Simulation summary

r2SCAN run on spinel NiRh2S4 finished: net moment = 0.00 μB/atom
r2SCAN run on RbMo6Se7 (space group R-3) finished: net moment = 0.00 μB/atom
r2SCAN run on HoCuPb (space group P6_3/mmc) (remark: 4f moments left out) finished: net moment = 0.00 μB/atom
r2SCAN run on ordered Mg0.25Zn0.75Te (space group I-42m) finished: net moment = 0.00 μB/atom
r2SCAN run on Sr2RuTaO6 (space group C2/m) finished: net moment = 0.10 μB/atom
r2SCAN run on YRh16Pt7 (space group Cm) finished: net moment = 0.00 μB/atom
HSE06 run on La2NHCl2 (space group Ibam) finished: net moment = 0.00 μB/atom
r²SCAN+rVV10 run on ordered MnSb0.25As0.75 (space group P-6m2) finished: net moment = 1.82 μB/atom
r2SCAN run on Mn2Ga3 (space group P4/mmm) finished: net moment = 0.00 μB/atom
r²SCAN+U+rVV10 run on alpha-copper(II) iodate finished: net moment = 0.00 μB/atom
r2SCAN run on Gd4O4(BO3)Cl (space group P21/c) finished: net moment = 0.00 μB/atom
PBEsol run on TiGe (space group Pnma) finished: net moment = 0.00 μB/atom